Sr2HfSnO6 (C2/m) (at 1.5 GPa) was studied in optB88-vdW (remark: doubtful), where its hole effective mass (harmonic mean over directions) equals 2.206 m_e. Within DFT-PBEsol, In3Ga2AlP6 (Cm, No. 8) (-1% uniaxial strain parallel to [100]) is found to have a hole effective mass (harmonic mean over directions) of 0.198 m_e, a strain energy of 0.917 meV atom⁻¹ and a σ_uniaxial (tensile > 0) of -1.247 GPa. Within WC, Sr3ZrTi2O9 (P-3m1, No. 164) (+2.25% [11-20]/[0001] shear strain) is found to have a hole effective mass (harmonic mean over directions) of 1.191 m_e, a strain energy of 2.376 meV atom⁻¹ and a shearing stress (τ) of 2.696 GPa. Within AM05, LuScSi2O7 (C2, No. 5) is found to have a hole effective mass (harmonic mean over directions) of 2.598 m_e.